Calculated properties

| Compound | Method | Remark | Migration barrier of the pair of substitutional Ag and a vacancy on Cu sites [eV] |
|---|---|---|---|
| Ag migration in bulk Cu | RPBE+D4 | the same calculation in r2SCAN missed its lab check | 0.82 |